First-principles data

We ran r²SCAN+U on Rb$_3$Mn$_2$Cl$_7$ [I4/mmm, No. 139] and found that its magnetic moment per atom is 0.00 Bohr magnetons per atom.
When Lu$_2$O$_2$S [Pnma, No. 62] is calculated with r2SCAN meta-GGA, the magnetic moment per atom is 0.00 Bohr magnetons per atom.
When SrCuCrS3 [Cmcm] is calculated with r2SCAN meta-GGA, the magnetic moment per atom is 0.50 Bohr magnetons per atom.
When YbPtF6 [R-3] is calculated with r2SCAN meta-GGA, the magnetic moment per atom is 0.00 Bohr magnetons per atom.
When natrochalcite-type NaNi$_2$H$_3$S$_2$O$_{10}$ is calculated with r²SCAN+U (remark: the magnetic order is undecided), the magnetic moment per atom is 0.22 Bohr magnetons per atom.
We ran r²SCAN+rVV10 on CaPtO3 [R-3] and found that its magnetic moment per atom is 0.00 Bohr magnetons per atom.
We ran DFT (PBE) on Na3AuP2 [P-1] and found that its magnetic moment per atom is 0.00 Bohr magnetons per atom.
We ran r2SCAN meta-GGA on CaZrSe$_3$ [Pnma, No. 62] and found that its magnetic moment per atom is 0.00 Bohr magnetons per atom.
When β-Mn$_2$V$_2$O$_7$ is calculated with PBE+U (remark: the magnetic order is undecided), the magnetic moment per atom is 0.91 Bohr magnetons per atom.
When K$_2$LiFeCl$_6$ [I4/mcm, No. 140] is calculated with r²SCAN+U+rVV10, the magnetic moment per atom is 0.00 Bohr magnetons per atom.
When Rb2Pb2S3 [I213] is calculated with DFT (PBE), the magnetic moment per atom is 0.00 Bohr magnetons per atom.
We ran r2SCAN meta-GGA on Ni$_4$Se$_5$ [C222$_1$, No. 20] and found that its magnetic moment per atom is 0.00 Bohr magnetons per atom.